Computed values

crystal  space group  system  functional  result
GaAlN2  Cm  +1% isotropic strain within the (100) plane  GGA-PBEsol  longest N bond length in the first coordination shell 1.968 Å; strain perpendicular to the (100) plane -0.739 %
Sc5In3N8  Pmm2  [010] axis strained uniaxially by +2.4%  GGA-PBE  longest N bond length in the first coordination shell 2.420 Å; mean lateral strain ε_lat -0.642 %
Ge3Si3N8  C2  +1.6% isotropic strain within the (001) plane  GGA-PBEsol  longest N bond length in the first coordination shell 1.879 Å; strain perpendicular to the (001) plane -0.952 %
SiGe2N4  P21/m  +1.5% isotropic strain within the (001) plane  r²SCAN  longest N bond length in the first coordination shell 1.863 Å; strain perpendicular to the (001) plane -1.133 %